Simulation summary

Formula, Space group, Theory, Remark, Result
K2PbGe2Se4, "C2/m, no. 12", MACE-MPA-0 (machine-learned potential), -, modulus of rigidity (Hill average) 7.83 GPa; modulus of elasticity (Hill average) 20.56 GPa; maximum zone-centre vibrational frequency of the computational cell 209.7 cm-1; Poisson's ratio (Voigt–Reuss–Hill average) 0.313; aggregate compressional wave velocity V_P 2.485 km/s; aggregate shear-wave velocity V_S 1.297 km/s
Mo3Cr, "P4/mmm, no. 123", PET-OMat-S (machine-learned potential), -, modulus of rigidity (Hill average) 102.2 GPa; modulus of elasticity (Hill average) 268.2 GPa; elastic constant C11 417.7 GPa; elastic constant C12 144.3 GPa; elastic constant C13 149.0 GPa; elastic constant C33 422.4 GPa
MgSc2SnO6, "P-3m1, no. 164", rigid-ion Morse (force field), -, modulus of rigidity (Hill average) 25.69 GPa; modulus of elasticity (Hill average) 72.97 GPa; elastic constant C11 235.2 GPa; elastic constant C12 162.2 GPa; elastic constant C13 121.4 GPa; elastic constant C33 156.5 GPa
Rb2MnF5, "P4/mmm, no. 123", DFT-HSE06, not the ground state, modulus of rigidity (Hill average) 11.23 GPa; modulus of elasticity (Hill average) 28.84 GPa; elastic constant C11 37.90 GPa; elastic constant C12 4.77 GPa; elastic constant C13 12.61 GPa; elastic constant C33 81.33 GPa
FeCu4Se3S, "Cm, no. 8", MACE-MPA-0 (machine-learned potential), -, modulus of rigidity (Hill average) 27.71 GPa; modulus of elasticity (Hill average) 71.26 GPa; maximum zone-centre vibrational frequency of the computational cell 288.8 cm-1; mixing energy relative to FeCu4S4 and FeCu4Se4 in the I-42m structure 2.495 meV atom⁻¹; Poisson's ratio (Voigt–Reuss–Hill average) 0.286; aggregate compressional wave velocity V_P 4.058 km/s
CaHfIr, P4/nmm, PET-OMat-S (machine-learned potential), -, modulus of rigidity (Hill average) 21.54 GPa; modulus of elasticity (Hill average) 58.43 GPa; elastic constant C11 112.8 GPa; elastic constant C12 71.48 GPa; elastic constant C13 50.13 GPa; elastic constant C33 71.62 GPa
BaGeAs, P-6m2, MACE-MPA-0 (machine-learned potential), -, modulus of rigidity (Hill average) 10.51 GPa; modulus of elasticity (Hill average) 29.23 GPa; elastic constant C11 72.15 GPa; elastic constant C12 68.54 GPa; elastic constant C13 15.33 GPa; elastic constant C33 69.71 GPa
IrPd5, "Amm2, no. 38", PET-OMat-S (machine-learned potential), -, modulus of rigidity (Hill average) 51.20 GPa; modulus of elasticity (Hill average) 140.5 GPa; maximum zone-centre vibrational frequency of the computational cell 209.6 cm-1; Poisson's ratio (Voigt–Reuss–Hill average) 0.372; aggregate compressional wave velocity V_P 4.364 km/s; aggregate shear-wave velocity V_S 1.968 km/s
Sc3InN2, "P63/mmc, no. 194", PET-OMAD-S (machine-learned potential), -, modulus of rigidity (Hill average) 82.77 GPa; modulus of elasticity (Hill average) 202.1 GPa; elastic constant C11 246.7 GPa; elastic constant C12 75.43 GPa; elastic constant C13 50.58 GPa; elastic constant C33 242.0 GPa
Y4CuAg3Se8, "P3m1, no. 156", MACE-MPA-0 (machine-learned potential), -, modulus of rigidity (Hill average) 16.26 GPa; modulus of elasticity (Hill average) 44.27 GPa; elastic constant C11 86.47 GPa; elastic constant C12 40.66 GPa; elastic constant C13 36.29 GPa; elastic constant C33 79.38 GPa
FeMnPtPd2Ni3, "Pm, no. 6", MACE-MPA-0 (machine-learned potential), -, modulus of rigidity (Hill average) 73.67 GPa; modulus of elasticity (Hill average) 193.0 GPa; maximum zone-centre vibrational frequency of the computational cell 248.6 cm-1; mixing energy relative to FePt2Pd2Ni3 and FeMn2Pd2Ni3 in the P2/m structure 9.543 meV atom⁻¹; Poisson's ratio (Voigt–Reuss–Hill average) 0.310; aggregate compressional wave velocity V_P 4.982 km/s
La8CuSn2, "P-1, no. 2", PET-OMAD-S (machine-learned potential), -, modulus of rigidity (Hill average) 17.17 GPa; modulus of elasticity (Hill average) 45.69 GPa; Poisson's ratio (Voigt–Reuss–Hill average) 0.330; aggregate compressional wave velocity V_P 3.066 km/s; aggregate shear-wave velocity V_S 1.544 km/s; Debye temperature from elastic constants 166.6 K